{"compound": "MnS2O6F2", "space_group": "P-3", "method": "rVV10", "magnetic moment [μB per atom]": 0.5}
{"compound": "(0 1 0) YbNiC2 surface", "space_group": "Amm2", "system": "4.5 Å thick film", "method": "PBEsol", "magnetic moment [μB per atom]": 0.0}
{"compound": "(1 1 1) Cr2Pt6B surface", "space_group": "Fm-3m", "system": "13.8 Å thick film", "method": "r2SCAN", "magnetic moment [μB per atom]": 0.8}
{"compound": "(0 1 0) GdScO3 surface", "space_group": "P21/m", "system": "7.7 Å thick film", "method": "PBEsol", "magnetic moment [μB per atom]": 1.4}